Calculated properties

According to ωB97M-V//ωB97X-D3(BJ), the gas-phase ion-pair formation e⁻ + P(SH)2 → P(SH)⁺ + SH⁻ + e⁻ (remark: not checked against measurements) has a thermochemical reaction threshold ΔE(0 K) of 8.70 eV.